Computed values

Task: estimate the DFT-r2SCAN result for a KNaZnO2(110) slab (C2/c) (9.7 Å thick).
Answer: ionisation energy 3.1 eV

Task: estimate the mBEEF result for the (11-20) surface of CsICl6 (R-3m) (10.0 Å film).
Answer: ionisation energy 7.8 eV

Task: estimate the r2SCAN+rVV10 result for a CaMg2AsSb(11-20) slab (P3m1) (6.7 Å thick).
Answer: ionisation energy 4.7 eV

Q: What does HISS give for an indium sulfide(110) slab (Imm2) (11.2 Å thick)?
A: The ionisation energy is 7.7 eV.

Task: estimate the DFT-HSE06 result for a MgZn4S3Te2(11-20) slab (R3m) (6.0 Å thick).
Answer: ionisation energy 6.2 eV

Task: estimate the DFT-PBEsol result for a scandium(III) sulfide(100) slab (Fddd) (3.7 Å thick).
Answer: ionisation energy 5.9 eV

Q: What does HISS give for the (100) surface of Sr2CuOsO6 (I4/m) (8.0 Å film) (remark: doubtful: this k-mesh is coarse for a metal)?
A: The ionisation energy is 5.1 eV.

Q: What does DFT-HSE06 give for a CaPtP(110) slab (Pmc21) (7.7 Å thick)?
A: The ionisation energy is 3.5 eV.